Task: estimate the r2SCAN+rVV10 result for the (001) face of rubidium selenide Rb2Se5 in P2_12_12_1 (terminated by Rb over Se).
Answer: out-of-plane displacement of outer rubidium atoms (positive away from the slab centre) -0.13 Å

Task: estimate the DFT (r2SCAN) result for MnP-type tungsten monophosphide(001) in Pnma (terminated by P over W).
Answer: out-of-plane displacement of outer phosphorus atoms (positive away from the slab centre) -0.04 Å